Calculated properties

PET-OMat-S (machine-learned potential) predicts that trigonal CdZnSSe (space group No. 156) has an average volume per atom of 24.8 Å³/atom.
r2SCAN meta-GGA predicts that cinnabar HgTe (-2% biaxial strain in the (0001) plane) has a lowest zone-center optical phonon frequency (negative if imaginary) of 20.31 cm⁻¹.